We ran CCSD(T)//ωB97X-D3(BJ) on the gas-phase dissociative ionization e⁻ + C2F6 → C2F5⁺ + F + 2 e⁻ (parent molecule: hexafluoroethane) and found that its thermochemical threshold Eth(0 K) is 14.63 eV. We ran B2GP-PLYP-D3(BJ)//ωB97X-D3(BJ) on dissociative electron ionization of gaseous InH3(AsH3) to InH3⁺ (as an ion–neutral complex), AsH3 and 2 electrons (remark: not checked against measurements) and found that its thermochemical threshold Eth(0 K) is 9.86 eV.